First-principles data

Compound	Space group	Case	Method	Strain energy [meV atom⁻¹]	avg. in-plane stress (+ = tension) [GPa]
rhombohedral MnFeCo₃Ni₃	R-3m	under biaxial strain of -0.8% in the (0001) plane	MEAM (force field)	1.676	-3.023